First-principles data

compound & symmetry & system & theory & result & expt. \\
\hline
AlB2-type chromium diboride & P6/mmm, No. 191 & - & PBEsol & lattice parameter along the a axis 2.956 Å; D$_{calc}$ 5.511 g/cm³; mean nearest-neighbour distance 1.888 Å & a = 2.969 Å (hexagonal), density 5.16 g/cm³ (AlB2 type, X-ray) \\
cubic Heusler GaMn$_{3}$ & - & ε$_{biax}$ = +3% in the (111) plane & PBEsol & lattice parameter along the a axis 5.796 Å; D$_{calc}$ 8.013 g/cm³; mean nearest-neighbour distance 2.431 Å; d$_{min}$(Ga–first shell) 2.447 Å; longest Ga–neighbour distance in the first coordination sphere 2.530 Å; (111) out-of-plane strain -1.423 % & GaMn3 (D0_3, Fm-3m): a = 5.91 Å (cubic, out-of-plane parameter, film on V (001)); unstrained GaMn3 (tetragonal, I4/mmm): density 7184 kg/m³ (300 K, from X-ray cell) \\
Ge4SiC5 & Cm & +1% uniaxial strain along [010] & r²SCAN & lattice parameter along the a axis 16.97 Å; b lattice parameter 3.179 Å; unit-cell edge length c 4.579 Å; D$_{calc}$ 5.285 g/cm³; mean nearest-neighbour distance 1.846 Å; d$_{min}$(Ge–first shell) 1.972 Å & - \\
trigonal Ga$_{3}$In$_{5}$Te$_{4}$Se$_{4}$ & P3m1, No. 156 & - & HSE06+D3 & lattice parameter along the a axis 4.071 Å; unit-cell edge length c 34.65 Å; D$_{calc}$ 5.372 g/cm³; mean nearest-neighbour distance 2.656 Å; d$_{min}$(In–first shell) 2.620 Å; longest In–neighbour distance in the first coordination sphere 2.787 Å & - \\
MnCo3Ga2 & P-3m1 & +2.4% uniaxial strain along [1-100] & r²SCAN & lattice parameter along the a axis 4.089 Å; unit-cell edge length c 9.869 Å; D$_{calc}$ 8.782 g/cm³; mean nearest-neighbour distance 2.429 Å; d$_{min}$(Co–first shell) 2.401 Å; longest Co–neighbour distance in the first coordination sphere 2.917 Å & - \\
Ta2Co5NiAl4 & I4/mmm & - & r²SCAN & lattice parameter along the a axis 3.943 Å; unit-cell edge length c 18.79 Å; D$_{calc}$ 9.357 g/cm³; mean nearest-neighbour distance 2.472 Å & - \\
monoclinic SnSb$_{2}$O$_{6}$ & C2/c, No. 15 & ε$_{biax}$ = -2.4% in the (001) plane & r²SCAN & lattice parameter along the a axis 16.78 Å; b lattice parameter 4.735 Å; unit-cell edge length c 5.614 Å; D$_{calc}$ 6.823 g/cm³; mean nearest-neighbour distance 1.961 Å; longest O–neighbour distance in the first coordination sphere 2.090 Å & - \\
hexagonal SnNi$_{2}$Sb & P$\bar{6}$m2, No. 187 & - & r²SCAN & lattice parameter along the a axis 3.938 Å; unit-cell edge length c 5.067 Å; D$_{calc}$ 8.734 g/cm³; mean nearest-neighbour distance 2.553 Å & - \\
orthorhombic Ga$_{4}$PAs$_{3}$ & Amm2, No. 38 & - & r²SCAN & lattice parameter along the a axis 3.967 Å; b lattice parameter 7.937 Å; unit-cell edge length c 11.22 Å; D$_{calc}$ 5.025 g/cm³; mean nearest-neighbour distance 2.409 Å & - \\
monoclinic In$_{2}$Cu$_{2}$Te$_{3}$S & C2, No. 5 & - & HSE06 & lattice parameter along the a axis 13.57 Å; b lattice parameter 6.077 Å; unit-cell edge length c 6.083 Å; D$_{calc}$ 5.699 g/cm³; mean nearest-neighbour distance 2.490 Å; conventional unit cell angle β 116.3 ° & - \\
rhombohedral Fe$_{3}$VTa$_{2}$ & R$\bar{3}$m, No. 166 & - & PBEsol & lattice parameter along the a axis 4.867 Å; unit-cell edge length c 11.31 Å; D$_{calc}$ 12.47 g/cm³; mean nearest-neighbour distance 2.478 Å; d$_{min}$(V–first shell) 2.351 Å; longest V–neighbour distance in the first coordination sphere 2.351 Å & - \\
Ta7Co6 & R-3m & -1% biaxial strain in the (0001) plane & r²SCAN & lattice parameter along the a axis 4.886 Å; unit-cell edge length c 26.23 Å; D$_{calc}$ 14.88 g/cm³; mean nearest-neighbour distance 2.533 Å; d$_{min}$(Co–first shell) 2.387 Å; longest Co–neighbour distance in the first coordination sphere 2.982 Å & - \\
monoclinic NbZrSe$_{4}$ & P2/m, No. 10 & +1.5% strain applied along the [001] axis & r2SCAN+rVV10 & lattice parameter along the a axis 6.194 Å; b lattice parameter 3.615 Å; unit-cell edge length c 6.404 Å; D$_{calc}$ 5.791 g/cm³; mean nearest-neighbour distance 2.632 Å; d$_{min}$(Zr–first shell) 2.678 Å & - \\
tetragonal Ni$_{12}$Co$_{3}$Fe & P4/mmm, No. 123 & - & PBEsol & lattice parameter along the a axis 3.466 Å; unit-cell edge length c 13.89 Å; D$_{calc}$ 9.320 g/cm³; mean nearest-neighbour distance 2.448 Å & - \\
monoclinic C$_{5}$H$_{5}$FBrN & P2$_{1}$/m, No. 11 & pressure: 1.5 GPa & HSE06+D3 & lattice parameter along the a axis 6.431 Å; b lattice parameter 5.808 Å; unit-cell edge length c 8.014 Å; D$_{calc}$ 2.034 g/cm³; mean nearest-neighbour distance 1.188 Å; d$_{min}$(N–first shell) 1.062 Å & - \\
monoclinic Sc$_{3}$PS$_{2}$ & C2/c, No. 15 & - & r²SCAN & lattice parameter along the a axis 6.445 Å; b lattice parameter 11.15 Å; unit-cell edge length c 6.439 Å; D$_{calc}$ 3.503 g/cm³; mean nearest-neighbour distance 2.597 Å; conventional unit cell angle β 109.6 ° & - \\